TiN (titanium mononitride) (space group Fm-3m), sodium impurity atoms dissolved, rich limits from the elemental reference phases or the onset of spontaneous vacancy formation, neglecting secondary compound phases by PBEsol on r2SCAN geometries (remark: not checked against measurements) -> activation energy for interstitial diffusion at equilibrium under Ti-rich conditions, referenced to the most stable site 8.49 eV, activation energy for interstitial diffusion at equilibrium under N-rich conditions, referenced to the most stable site 11.03 eV
MoP (space group P-6m2), dissolved Co, rich limits set by the pure elements or spontaneous vacancies, ignoring other compounds by r²SCAN (remark: not checked against measurements) -> activation energy for interstitial diffusion at equilibrium under Mo-rich conditions, referenced to the most stable site 2.91 eV, activation energy for interstitial diffusion at equilibrium under P-rich conditions, referenced to the most stable site 4.32 eV